Calculated properties

monoclinic HfO2 (P21/c), In on Hf's site next to S on O's site
functional: hybrid DFT (HSE06)
remark: In_Hf–S_O(+7) may not be converged; the host may rearrange around In_Hf(+1); S_O(+8) may not be converged; a level of In_Hf–S_O may be missing
binding energy Eb (energy cost of separating the pair) for Fermi level at the host's own trapped hole's level: 1.24 eV